Calculated properties

| crystal | symmetry | system | theory | remark | mean Fermi velocity vF [×10⁵ m/s] |
|---|---|---|---|---|---|
| ScIrGe | Pnma | r2SCAN structure, axes b < a < c | HSE06 | its Fermi surface is small, so slight doping could change this greatly | 2.52 |
| hexagonal Lu-Ir compound Lu5Ir3 | P63/mcm | DFT-r2SCAN optimised crystal structure | LAK | - | 3.94 |
| orthorhombic La-Au-Al compound LaAuAl | Pnma | relaxed using the r2SCAN functional, b the shortest axis and a the longest | PBEsol | - | 3.37 |
| orthorhombic Y-Ni-Ga compound YNiGa4 | Cmcm | r2SCAN-relaxed structure, a < c < b | r2SCAN with spin–orbit coupling | - | 7.47 |
| pyrite-type RhSe2 | - | DFT-r2SCAN optimised crystal structure | r²SCAN | - | 4.16 |
| trigonal lanthanum aluminum germanide LaAl2Ge2 | P-3m1 | DFT-r2SCAN optimised crystal structure | LAK | - | 7.28 |
| BaPdSn3 | I4mm | r2SCAN structure | HSE06 | - | 9.23 |
| B2 RhTi | Pm-3m | DFT-r2SCAN optimised crystal structure | PBEsol | the lattice has imaginary phonons at 295 K in one or more functionals | 4.06 |
| orthorhombic Lu-Pd-Ga compound LuPdGa2 | Cmcm | r2SCAN-relaxed structure, a < c < b | HSE06 | - | 7.92 |
| tetragonal barium magnesium silicide BaMg2Si2 | I4/mmm | DFT-r2SCAN optimised crystal structure | PBEsol | - | 5.18 |
| bcc Ba | - | DFT-r2SCAN optimised crystal structure | r²SCAN | the structure isn't fully relaxed | 4.36 |
| orthorhombic strontium rhodium boride Sr2Rh5B4 | Fmmm | r²SCAN geometry, a < b < c setting | r²SCAN | - | 4.31 |
| FeB-type PtY | Pnma | relaxed using the r2SCAN functional, b the shortest axis and a the longest | r²SCAN | - | 4.97 |
| MgZn2-type Ag2K | - | DFT-r2SCAN optimised crystal structure | HSE06 | - | 9.86 |
| orthorhombic Ba-Rh-In compound BaRhIn2 | Cmcm | r2SCAN-relaxed structure, a < c < b | r²SCAN | - | 6.10 |
| cubic Y-Hg compound YHg | Pm-3m | DFT-r2SCAN optimised crystal structure | r²SCAN | - | 6.11 |